DFT results

* TaN [P-62m], C interstitial migration, resting state: C_N + kicked-out N: r²SCAN+rVV10 on rescaled r²SCAN geometries (remark: not checked against measurements; the lowest interstitial has a host atom off its site, which may take a high barrier to reach; in the undisturbed crystal it would dissolve less, bind to vacancies much more strongly and perhaps move faster; a lower path may have been missed; reaching this path from the most stable site may cost more) migration barrier for diffusion along [001] (without zero-point energy) 4.85 eV, migration barrier for diffusion along [001] (with zero-point energy from r2SCAN) 4.86 eV